Calculations on a dilute Zr impurity in CoPd [Cmcm] with r2SCAN (remark: it replaces Co) yield a heat of solution at saturation of 2.23 eV, a change of volume of 10.5 Å³ per solute atom and a solute moment of -0.2 μB.